Task: estimate the rev-vdW-DF2//r2SCAN+rVV10 result for adsorbed BH$_{3}$ on TMS-capped α-cristobalite SiO$_{2}$(101), 2.4 O-TMS/nm² and 2.4 OH/nm² (adsorbed without dissociation, 0.61/nm²) (remark: not checked against measurements; distant slab atoms move, so it may depend on the cell's size; one of several forms of this termination; at best metastable, as a reacted form is lower in r2SCAN+rVV10).
Answer: adsorption energy with respect to 1/2 B$_{2}$H$_{6}$(g) 0.24 eV

Q: What does vdW-DF2 give for Al(CH3)3 adsorbed on the bare Al(111) surface (adsorbed without dissociation, 0.91/nm²) (remark: the same calculation in r2SCAN+rVV10 missed its lab check)?
A: The adsorption energy with respect to half a free trimethylaluminum dimer is -0.24 eV.

Task: estimate the HSE06-D3//r2SCAN+rVV10 result for AlMe2Cl adsorbed on GaAs(110), with one OH on each top Ga and one H on each top As (adsorbed without dissociation, 0.74/nm²) (remark: not checked against measurements; the surface is metastable, as it has a lower form; at best metastable, as a reacted form is lower in r2SCAN+rVV10).
Answer: adsorption energy referenced to ½ [Me2AlCl]2 -1.29 eV

Task: estimate the rev-vdW-DF2//r2SCAN+rVV10 result for the reaction GaH(g) → GaH* (adsorption of a growth species) on clean AlN(11$\bar{2}$0) slab (slab area 1.07 nm² per cell) (remark: not checked against measurements).
Answer: adsorption energy (negative if bound) -2.52 eV

Q: What does HSE06-D3(BJ) on r2SCAN+rVV10 geometries give for one CO molecule on free-standing monolayer h-BN with a triangular nine-atom hole (six B and three N) whose 9 rim atoms each carry one H (remark: r2SCAN+rVV10 missed its lab check on the few such cases measured)?
A: The adsorption energy (in its physisorption well on the way in, negative if bound) is -0.194 eV, the energy in the potential well inside the pore with respect to the isolated gas species is -0.194 eV and the adsorption energy (in its physisorption well on the way out, negative if bound) is -0.126 eV.

Q: What does rev-vdW-DF2//r2SCAN+rVV10 give for adsorbed BH$_{3}$ on unpassivated Ge(100) with a p(2×2) buckled-dimer reconstruction (adsorbed without dissociation, 0.78/nm²) (remark: the same calculation in r2SCAN+rVV10 missed its lab check)?
A: The adsorption energy with respect to 1/2 B$_{2}$H$_{6}$(g) is -0.17 eV.

Task: estimate the r2SCAN+rVV10 result for Si(100)-(2×1) with one Cl on each dimer atom and adsorbed AlCl₃ (coverage 0.85 per nm², intact) (remark: not checked against measurements).
Answer: adsorption energy with respect to 1/2 Al$_{2}$Cl$_{6}$(g) 0.24 eV

Q: What does ωB97M-V//r2SCAN+rVV10 give for AlMe2Cl adsorbed on bare diamond(100), with symmetric dimers (2×1) (coverage 0.99 per nm², intact) (remark: the same calculation in r2SCAN+rVV10 missed its lab check; partly dissociated, with a bond stretched by over 18%; at best metastable, as a reacted form is lower in r2SCAN+rVV10)?
A: The adsorption energy referenced to ½ [Me2AlCl]2 is -0.56 eV.

Q: What does HSE06-D3(BJ)//r2SCAN+rVV10 give for the reaction GaH(g) → GaH* (adsorption of a growth species) on H-covered GaN(0001) (H on three top atoms in four, 1.05 nm² cell) (remark: not checked against measurements)?
A: The adsorption energy E(surface + adsorbate) − E(surface) − E(free adsorbate) is -2.49 eV.

Q: What does ωB97M-V//r2SCAN+rVV10 give for the reaction As2(g) → As2* (adsorption of a growth species) on clean InP(110) (1.47 nm² cell) (remark: not checked against measurements)?
A: The adsorption energy E(surface + adsorbate) − E(surface) − E(free adsorbate) is -1.03 eV.